First-principles data

Within PBEsol ΔSCF on r2SCAN geometries, an Al atom (bonded to 4 O at 1.79 to 2.08 Å; 1.9 Å from the defect's centre; 2.9 Å into the amorphous Al2O3 from the electrode's outer plane) at an O vacancy (3.7 Å into the amorphous Al2O3 from the electrode's outer plane) in a stack of sandwich of non-crystalline Al2O3 between molybdenum (110) slabs enriched in oxygen by 6.2 atoms per nm² (remark: atoms' shifts narrowly missed their lab check; one small model of the interface; the stack has a lower, rebuilt form; a final state screened by an electron from the metal, up to 1 eV under the poorly screened one; the frozen core made Al's shifts 12% off in test molecules) is found to have a core-level Al 2p binding-energy shift (relative to the same atom without the defect) of -0.59 eV, an initial-state part of the Al 2p shift (relative to the same atom without the defect) of 0.11 eV and a final-state (screening) part of the Al 2p shift (relative to the same atom without the defect) of -0.70 eV.
Substitutional B on the C site at the Si core of the Lomer edge dislocation in SiC (F-43m) (Burgers vector 1/2⟨110⟩, line along ⟨110⟩, glide plane (001), core structure: 5/7 ring, one defect per 12.3 Å of line) was studied in r²SCAN (remark: this method missed its lab check in Si; the crystal between the cell's cores is strongly sheared), where its binding energy to the dislocation (positive if they attract, Fermi level 0.34 eV above the valence band) equals 1.95 eV and its binding energy to the dislocation (positive if they attract, Fermi level 1.66 eV above the valence band) equals 1.63 eV.
the first transition state in the aqueous oxidation of the Si-Si bond of SiH3-SiH3 (a cluster model of silicon) by HO2⁻ (6 further explicit waters, etchant at 1 mol/L, multistep oxidation; at this point: Si-O forms) was studied in ωB97M-V/SMD//B3LYP-D4, where its Si-Si Wiberg bond order (bond to the leaving group) equals 1, its intrinsic atomic orbital charge on the central Si equals 0.38 e and its intrinsic atomic orbital charge on the leaving Si equals 0.44 e.
Within G0W0@ωB97X-D3(BJ)//ωB97X-D3(BJ), gaseous HfEtCl (name: chloro(ethyl)hafnium) (remark: not checked against measurements; the spin-orbit correction may lower a closed shell slightly too much) is found to have a binding energy of occupied level 7 (counted from the highest, with levels of like energy grouped) of 14.8 eV, a binding energy of occupied level 8 (counted from the highest, with levels of like energy grouped) of 15.6 eV, a binding energy of occupied level 9 (counted from the highest, with levels of like energy grouped) of 20.5 eV, a binding energy of occupied level 10 (counted from the highest, with levels of like energy grouped) of 24.2 eV and a binding energy of occupied level 11 (counted from the highest, with levels of like energy grouped) of 24.2 eV.
AlSb:Se (F-43m, [Se] = 1.1×10²¹ cm⁻³, 6.25% of the Sb sublattice) (periodic array of neutral dopants, at the undoped r2SCAN+rVV10 lattice, no spin-orbit coupling) was studied in LAK on r2SCAN geometries (remark: not checked against measurements; one dopant per cell can't show mixed charge states), where its number of free electrons per dopant equals 1.
Within rev-vdW-DF2, the bond-breaking step that turns adsorbed Hf(NH3)I2 into adsorbed Hf(NH2)I2 plus hydrogen adatom on Hf/N-terminated HfN(100) (remark: this method puts whole depositions too far uphill) is found to have a reaction energy (each species adsorbed separately) of -1.22 eV.
the Ag_n cluster (n = 6) on silylated α-cristobalite SiO2(101) (OSiMe3 coverage 2.4 nm⁻², OH coverage 2.4 nm⁻²) (lowest form found, unreacted with the surface) was studied in rev-vdW-DF2 (remark: the same calculation in r2SCAN+rVV10 missed its lab check; an atom lies within the surface; may include a change of the surface itself; includes the cost of raising sunken adatoms to the surface; the program warned about an electronic state), where its energy to detach one atom as an isolated adatom equals 2.03 eV.
the reaction IrCp(CO)2* → IrCp(CO)* + CO* on Ir(111) precovered with 5.6 CO per nm² (1.61 nm² cell) was studied in rev-vdW-DF2 (remark: this method missed its lab check on clean surfaces' barriers; an adsorbate's ring lies on the surface, and has nearly left its metal), where its activation barrier from the adsorbed reactant equals 0.21 eV.
An O atom (bonded to 4 Zn; 2.94 Å from the defect) at an O vacancy (charge 0; the missing O was bonded to 2 In and 2 Zn; nearest metals In at 1.7 Å, Zn at 2.1 Å, Zn at 2.4 Å, In at 2.6 Å and Zn at 3.2 Å) in In-Zn-O in the amorphous phase (In:Zn at. ratio 1:2) was studied in r²SCAN (remark: such values missed their lab check; a learned potential made the glass; it may ionize in a larger cell), where its quadrupole coupling C_Q of ¹⁷O equals 2.33 MHz and its field-gradient asymmetry η equals 0.80.
Within HSE, interstitial H near the interface of SiO2 on Si0.75Ge0.25(110) strained to Si (1.3 Å into the amorphous SiO2 from interface 1, bonded to 1 O at charge +1, bonded to 1 Si at charge -1) (remark: one site in one model; its rebonding leaves an atom further out short of a bond; this method missed its lab check; includes rebonding) is found to have a mass-weighted displacement ΔQ between the charge states (+1/-1) of 7.3 amu^½ Å.
interstitial Zn in amorphous Ni50Ta50 (relaxed from the largest voids, mean over sites) was studied in PBEsol on r2SCAN geometries (remark: the same calculation in r2SCAN missed its lab check; a learned potential made the glass; single hops understate the barrier to diffusion), where its barrier of the easiest single hop equals 1.19 eV.
Sn on the Ni site at the (011) twin boundary in MnP-type NiSi (1.51 solute atoms per nm²) was studied in RPBE (remark: not checked against measurements), where its segregation energy from the same sort of site in bulk NiSi (negative if bound) (most stable site) equals -0.82 eV.